Calculated properties

Crystal	Symmetry	System	Method	Remark	Result
hexagonal CuZnIn2	P63/mmc, no. 194	-	HSEsol	-	density of electronic states g(E) within roughly 0.2 eV on either side of the Fermi level 0.310 states/eV per atom
Ag2CuSn	P2/m	on the lattice of Ag2CuAl	LDA	-	density of electronic states g(E) within roughly 0.2 eV on either side of the Fermi level 0.278 states/eV per atom; avg. Fermi velocity vF 10.41 10⁵ m/s
ZrIr2Ga	I4/mmm	-	HSE06	-	density of electronic states g(E) within roughly 0.2 eV on either side of the Fermi level 0.189 states/eV per atom; avg. Fermi velocity vF 10.09 10⁵ m/s
MnAu2Ga	Fm-3m	-1.2% uniaxial strain along [110]	WC	-	density of electronic states g(E) within roughly 0.2 eV on either side of the Fermi level 0.425 states/eV per atom; avg. Fermi velocity vF 7.729 10⁵ m/s; spin polarization near EF -19.90 %; largest on-site spin moment 3.876 μB
tetragonal Mg2ScPt3	P4/mmm, no. 123	-	LDA	-	density of electronic states g(E) within roughly 0.2 eV on either side of the Fermi level 0.301 states/eV per atom
tetragonal TiNi2Si2	I4/mmm, no. 139	-	PBEsol	-	density of electronic states g(E) within roughly 0.2 eV on either side of the Fermi level 0.772 states/eV per atom; Hill shear modulus 67.52 GPa; modulus of elasticity (Hill average) 180.1 GPa; elastic constant C11 221.1 GPa; elastic constant C12 140.3 GPa; elastic constant C13 155.7 GPa
tetragonal CaPdNiP2	I-4m2, no. 119	uniaxial [001] strain of +3.6%	rSCAN	-	density of electronic states g(E) within roughly 0.2 eV on either side of the Fermi level 0.471 states/eV per atom
tetragonal V3Mo5	P4/mmm, no. 123	at 16 gigapascals	LDA	doubtful: the average over energy may be far from the value at the Fermi level itself, and can even change the other way	density of electronic states g(E) within roughly 0.2 eV on either side of the Fermi level 0.532 states/eV per atom
rhombohedral PtTe	R-3m, no. 166	uniaxial [1-100] strain of +2.4%	rVV10	-	density of electronic states g(E) within roughly 0.2 eV on either side of the Fermi level 0.519 states/eV per atom; avg. Fermi velocity vF 7.276 10⁵ m/s; total energy per atom referenced to zero strain 3.369 meV atom⁻¹; uniaxial normal stress (compression negative) 1.837 GPa
Zr3MnO	Pm-3m	-	r²SCAN	-	density of electronic states g(E) within roughly 0.2 eV on either side of the Fermi level 0.715 states/eV per atom; spin polarization near EF -31.68 %; largest on-site spin moment 4.103 μB
rhombohedral Y2Rh3Si	R-3m, no. 166	-	r²SCAN	-	density of electronic states g(E) within roughly 0.2 eV on either side of the Fermi level 0.481 states/eV per atom; direction-averaged Drude plasma frequency 4.444 eV; intraband plasma frequency ωp (E ∥ ab) 3.570 eV; c-axis Drude plasma frequency 5.811 eV; direction-averaged resistivity scaling figure of merit (ρ0λ) 13.36 10⁻¹⁶ Ω m²; resistivity–mean free path product in the basal plane 19.36 10⁻¹⁶ Ω m²
trigonal Ti2N	P-3m1, no. 164	shear strain of +3.6% between the [11-20] and [1-100] directions	PBEsol	-	density of electronic states g(E) within roughly 0.2 eV on either side of the Fermi level 1.057 states/eV per atom; avg. Fermi velocity vF 2.135 10⁵ m/s; total energy per atom referenced to zero strain 7.175 meV atom⁻¹; shearing stress 5.479 GPa
Sc3PdGa3Ge2	P-62m	-	HSE06	-	density of electronic states g(E) within roughly 0.2 eV on either side of the Fermi level 0.342 states/eV per atom
orthorhombic SrPAs	Cmcm, no. 63	-	optB86b-vdW	doubtful	density of electronic states g(E) within roughly 0.2 eV on either side of the Fermi level 0.292 states/eV per atom
tetragonal Pd5SnSe2	I4/mmm, no. 139	-1.5% equibiaxial strain in (001)	rVV10	-	density of electronic states g(E) within roughly 0.2 eV on either side of the Fermi level 0.398 states/eV per atom; total energy per atom referenced to zero strain 3.225 meV atom⁻¹; half-trace of the in-plane stress tensor (compression negative) -2.060 GPa
tetragonal Zr5RuAl4	P4/mmm, no. 123	-	HSEsol	-	density of electronic states g(E) within roughly 0.2 eV on either side of the Fermi level 0.554 states/eV per atom
Zr2PdGa	P4/mmm	-	r2SCAN+D3(BJ)	-	density of electronic states g(E) within roughly 0.2 eV on either side of the Fermi level 0.665 states/eV per atom; direction-averaged Drude plasma frequency 4.258 eV; intraband plasma frequency ωp (E ∥ ab) 4.618 eV; c-axis Drude plasma frequency 3.426 eV; direction-averaged resistivity scaling figure of merit (ρ0λ) 13.19 10⁻¹⁶ Ω m²; resistivity–mean free path product in the basal plane 11.23 10⁻¹⁶ Ω m²
tetragonal Co2NiAl	P4/mmm, no. 123	-	revTPSS	-	density of electronic states g(E) within roughly 0.2 eV on either side of the Fermi level 0.988 states/eV per atom; avg. Fermi velocity vF 1.964 10⁵ m/s; spin polarization near EF -77.08 %; largest on-site spin moment 1.425 μB
cubic MgTiAuPd	F-43m, no. 216	-	r²SCAN	-	density of electronic states g(E) within roughly 0.2 eV on either side of the Fermi level 0.782 states/eV per atom; avg. Fermi velocity vF 4.093 10⁵ m/s; direction-averaged Drude plasma frequency 4.863 eV; direction-averaged resistivity scaling figure of merit (ρ0λ) 9.655 10⁻¹⁶ Ω m²
tetragonal Hf2TaCN2	I4mm, no. 107	with the lattice vectors of Hf2ZrCN2	MS2	-	density of electronic states g(E) within roughly 0.2 eV on either side of the Fermi level 0.281 states/eV per atom
Ti3W2	R-3m	-	r²SCAN	-	density of electronic states g(E) within roughly 0.2 eV on either side of the Fermi level 1.077 states/eV per atom
rhombohedral Ta2MoN3	R32, no. 155	uniaxial [0001] strain of -1%	HSE06	-	density of electronic states g(E) within roughly 0.2 eV on either side of the Fermi level 0.297 states/eV per atom; total energy per atom referenced to zero strain 2.342 meV atom⁻¹; uniaxial normal stress (compression negative) -7.677 GPa
tetragonal Zn2Cu	P4/nmm, no. 129	-3.6% (001) biaxial strain, out-of-plane dimension fixed	LDA	-	density of electronic states g(E) within roughly 0.2 eV on either side of the Fermi level 0.204 states/eV per atom
cubic ScZrRu2	Fm-3m, no. 225	-	SG4	-	density of electronic states g(E) within roughly 0.2 eV on either side of the Fermi level 0.425 states/eV per atom; avg. Fermi velocity vF 6.650 10⁵ m/s; direction-averaged Drude plasma frequency 5.810 eV; direction-averaged resistivity scaling figure of merit (ρ0λ) 10.95 10⁻¹⁶ Ω m²